According to rev-vdW-DF2, the formation of Mo((CH3)3CN)* and O* from MoO((CH3)3CN)* on the (321) surface of molybdenum has a Mo-O bond length in the transition state (breaking bond) of 2.42 Å, a ν_imag of the transition state (magnitude, slab frozen) of 72 cm^-1, a net atomic Bader charges summed over the adsorbate in the transition state of -1.44 e and a zero-point energy contribution to the forward activation barrier of 0.00 eV.